DFT results

HISS gives MgGaAlSe2Te2 in C2 a calculated lowest direct bandgap of 2.797 eV.
DFT (r2SCAN) predicts that monoclinic MgGaTlSe2Te2 in C2 ([001]–[010] shear strain: +4.5%) has a calculated band gap E_g of 0.78 eV.